gaseous Nb(SiMe3)F4⁺, doublet, rearranged, cation of: tetrafluoro(trimethylsilyl)niobium by ωB97X-D3(BJ) -> r(Nb-Si) 3.614 Å, closest Nb-F distance 1.821 Å